Calculated properties

Within PET-OMat-S+D3(BJ) (machine-learned potential), InGaSb2 (P3m1) is found to have a Voigt–Reuss–Hill shear modulus of 20.45 GPa, an isotropic Young's modulus in the Voigt–Reuss–Hill (VRH) scheme of 52.93 GPa, an elastic constant C11 of 70.99 GPa, an elastic constant C12 of 31.85 GPa, an elastic constant C13 of 22.93 GPa and an elastic constant C33 of 88.43 GPa.

Ge2TeSe (Pm) was studied in PET-OMAD-S (machine-learned potential), where its Voigt–Reuss–Hill shear modulus equals 24.09 GPa, its isotropic Young's modulus in the Voigt–Reuss–Hill (VRH) scheme equals 60.74 GPa, its formation energy referenced to the R3m phases of GeTe and GeSe equals 21.92 meV per atom, its Hill-averaged Poisson ratio equals 0.261, its longitudinal wave velocity of the polycrystalline aggregate equals 3.544 km s⁻¹ and its v_t (polycrystal) equals 2.017 km s⁻¹.

Within MACE-MPA-0 (machine-learned potential), Fe2CoNi (P4/mmm) is found to have a Voigt–Reuss–Hill shear modulus of 50.17 GPa, an isotropic Young's modulus in the Voigt–Reuss–Hill (VRH) scheme of 135.5 GPa, an elastic constant C11 of 256.8 GPa, an elastic constant C12 of 50.70 GPa, an elastic constant C13 of 136.6 GPa and an elastic constant C33 of 199.1 GPa.

Within PBEsol, In2SeS (Pmn21) is found to have a Voigt–Reuss–Hill shear modulus of 19.86 GPa, an isotropic Young's modulus in the Voigt–Reuss–Hill (VRH) scheme of 49.54 GPa, a Hill-averaged Poisson ratio of 0.247, a longitudinal wave velocity of the polycrystalline aggregate of 3.193 km s⁻¹ and a v_t (polycrystal) of 1.850 km s⁻¹.

In4ScAlAs2N4 (P3m1) was studied in PET-MAD-S 1.6 (machine-learned potential), where its Voigt–Reuss–Hill shear modulus equals 29.68 GPa, its isotropic Young's modulus in the Voigt–Reuss–Hill (VRH) scheme equals 80.94 GPa, its elastic constant C11 equals 128.7 GPa, its elastic constant C12 equals 76.65 GPa, its elastic constant C13 equals 77.81 GPa and its elastic constant C33 equals 179.7 GPa.

Within SevenNet-0 (machine-learned potential), Al3Zn (P63/mmc) is found to have a Voigt–Reuss–Hill shear modulus of 13.91 GPa, an isotropic Young's modulus in the Voigt–Reuss–Hill (VRH) scheme of 38.93 GPa, an elastic constant C11 of 94.88 GPa, an elastic constant C12 of 61.28 GPa, an elastic constant C13 of 52.80 GPa and an elastic constant C33 of 69.98 GPa.

KMgZn3AsO3 (Amm2) was studied in SevenNet-0 (machine-learned potential), where its Voigt–Reuss–Hill shear modulus equals 23.21 GPa, its isotropic Young's modulus in the Voigt–Reuss–Hill (VRH) scheme equals 61.53 GPa and its maximum zone-centre phonon frequency ω_max of the modelled cell equals 552.3 cm^-1.

CdMgHg2STe3 (Pm) was studied in PBE, where its Voigt–Reuss–Hill shear modulus equals 13.10 GPa, its isotropic Young's modulus in the Voigt–Reuss–Hill (VRH) scheme equals 35.13 GPa, its maximum zone-centre phonon frequency ω_max of the modelled cell equals 316.3 cm^-1, its formation energy referenced to the Pmm2 phases of CdHg3STe3 and CdMg3STe3 equals 13.54 meV per atom, its Hill-averaged Poisson ratio equals 0.340 and its longitudinal wave velocity of the polycrystalline aggregate equals 3.019 km s⁻¹.

Within PET-OMat-S (machine-learned potential), Al2InB3Sb3As3 (Cm) is found to have a Voigt–Reuss–Hill shear modulus of 31.11 GPa, an isotropic Young's modulus in the Voigt–Reuss–Hill (VRH) scheme of 79.55 GPa, a maximum zone-centre phonon frequency ω_max of the modelled cell of 545.0 cm^-1, a formation energy referenced to the Cm phases of Al2InB3Sb6 and Al2InB3As6 of 76.22 meV per atom, a Hill-averaged Poisson ratio of 0.279 and a calculated Vickers hardness (empirical relation) of 4.698 GPa.

Within PET-OMat-S (machine-learned potential), Hf3WAl2C2 (P3m1) is found to have a Voigt–Reuss–Hill shear modulus of 105.2 GPa, an isotropic Young's modulus in the Voigt–Reuss–Hill (VRH) scheme of 256.6 GPa, an elastic constant C11 of 284.4 GPa, an elastic constant C12 of 79.76 GPa, an elastic constant C13 of 90.96 GPa and an elastic constant C33 of 279.6 GPa.

Within MACE-MPA-0 (machine-learned potential), Si3GeAs4O2 (P1) is found to have a Voigt–Reuss–Hill shear modulus of 24.63 GPa, an isotropic Young's modulus in the Voigt–Reuss–Hill (VRH) scheme of 58.90 GPa, a maximum zone-centre phonon frequency ω_max of the modelled cell of 785.3 cm^-1, a formation energy referenced to the Cmc21 phases of Si2As2O and Ge2As2O of 2.890 meV per atom, a Hill-averaged Poisson ratio of 0.196 and a longitudinal wave velocity of the polycrystalline aggregate of 4.158 km s⁻¹.

Y2PS (P4/mmm) was studied in SevenNet-0 (machine-learned potential), where its Voigt–Reuss–Hill shear modulus equals 40.33 GPa, its isotropic Young's modulus in the Voigt–Reuss–Hill (VRH) scheme equals 105.3 GPa and its formation energy referenced to the Fm-3m phases of YS and YP equals -72.69 meV per atom.

Cd8Zn3HgS2Se10 (P1) was studied in PET-OMat-S+D3(BJ) (machine-learned potential), where its Voigt–Reuss–Hill shear modulus equals 16.47 GPa, its isotropic Young's modulus in the Voigt–Reuss–Hill (VRH) scheme equals 44.80 GPa, its maximum zone-centre phonon frequency ω_max of the modelled cell equals 282.5 cm^-1, its formation energy referenced to the Cm phases of Cd4Hg2SSe5 and Cd4Zn2SSe5 equals -0.330 meV per atom, its Hill-averaged Poisson ratio equals 0.360 and its longitudinal wave velocity of the polycrystalline aggregate equals 3.670 km s⁻¹.

Within PET-OMat-S+D3(BJ) (machine-learned potential), Sb2Y3Al3N8 (Pm) is found to have a Voigt–Reuss–Hill shear modulus of 41.85 GPa, an isotropic Young's modulus in the Voigt–Reuss–Hill (VRH) scheme of 112.1 GPa, a maximum zone-centre phonon frequency ω_max of the modelled cell of 747.6 cm^-1, a Hill-averaged Poisson ratio of 0.339, a longitudinal wave velocity of the polycrystalline aggregate of 5.751 km s⁻¹ and a v_t (polycrystal) of 2.836 km s⁻¹.

Cd3Hg2STe4 (Cm) was studied in Stillinger-Weber (force field), where its Voigt–Reuss–Hill shear modulus equals 19.09 GPa, its isotropic Young's modulus in the Voigt–Reuss–Hill (VRH) scheme equals 50.37 GPa, its maximum zone-centre phonon frequency ω_max of the modelled cell equals 330.2 cm^-1, its formation energy referenced to the Imm2 phases of Hg5STe4 and Cd5STe4 equals 0.250 meV per atom, its Hill-averaged Poisson ratio equals 0.320 and its longitudinal wave velocity of the polycrystalline aggregate equals 3.282 km s⁻¹.

Sb3Al3P2As4 (Cm) was studied in MACE-MPA-0 (machine-learned potential), where its Voigt–Reuss–Hill shear modulus equals 21.11 GPa, its isotropic Young's modulus in the Voigt–Reuss–Hill (VRH) scheme equals 55.99 GPa, its maximum zone-centre phonon frequency ω_max of the modelled cell equals 355.8 cm^-1, its Hill-averaged Poisson ratio equals 0.326, its longitudinal wave velocity of the polycrystalline aggregate equals 4.239 km s⁻¹ and its v_t (polycrystal) equals 2.152 km s⁻¹.